Simulation summary

## P21/m HfSe3(101) on I-42m Cu2CdGeTe4(103)
r²SCAN+rVV10 with HSE06 band edges results
valence band offset of the film with respect to the substrate: -0.406 eV
conduction band offset of the film with respect to the substrate: -0.104 eV